| compound | symmetry | system | functional | remark | result |
|---|---|---|---|---|---|
| ordered AlSe0.5S0.5 | P-6m2 | - | PBE+D3(BJ) | - | formation energy from the elements -0.78 eV/atom |
| Zn6S5Se | P3m1 | - | PBE+D3(BJ) | - | computed VBM–CBM gap 1.65 eV |
| ordered Hf0.5Zr0.5Se2 | P-3m1 | +3.6% shear, axes [1-100] and [11-20] | PET-OMAD-S+D3(BJ) (machine-learned potential) | - | E_strained − E_unstrained 3.784 meV per atom; shearing stress 1.534 GPa |
| TaAg | P4/nmm | - | r²SCAN | - | volume per atom 17.7 Å^3/atom |
| LaPd2Sb2 | P4/nmm | +2.25% shear, axes [110] and [001] | PBE | doubtful: the cells may differ in a second way, such as a distortion that only some of them made, so their differences needn't come from the stated change | average distance from each atom to its closest neighbor 2.799 angstrom; shortest Pd–neighbor distance in the first coordination shell 2.617 angstrom; maximum first-shell Pd–neighbour separation r_max 2.714 angstrom |
| WTaFe2 | Fm-3m | - | PBEsol | - | ρ_calc 14.63 g/cc; average distance from each atom to its closest neighbor 2.599 angstrom; unit-cell parameter a 6.003 angstrom; average distance from the W site to its 8 nearest neighbors 2.599 angstrom |
| YCuOS | Pmm2 | at 20 GPa | PBEsol | - | ΔV/V0 -14.07 % |
| GaAlNP | P3m1 | ε = +3% along [0001], all other strain components zero | B3LYP | - | computed VBM–CBM gap 0.00 eV |
| Ba2YCo4O8 | Cmmm | - | PBE | - | formation energy from the elements -1.76 eV/atom |
| ordered Sn0.2Si0.8C | R3m | +6.75% shear, axes [1-100] and [0001] | PBEsol | - | computed direct band gap 2.457 eV |
| WSeTe | - | 2D sheet | TPSS | - | computed VBM–CBM gap 1.45 eV |
| ordered Sn0.5Ge0.5O2 | Pmn21 | uniaxial strain ∥ [100]: +1% | mBJ | - | effective mass of electrons 0.26 mₑ |